[LDA] Bi₃SbTe₆, neutral V_Te center (site 5 of 6) in a sheet, 20-site supercell (remark: doubtful): ionization energy = 4.92 eV
[rSCAN] CuPt-ordered AlInP₂(11-20) surface in R3m, 8.0 Å thick film: ionization energy = 5.84 eV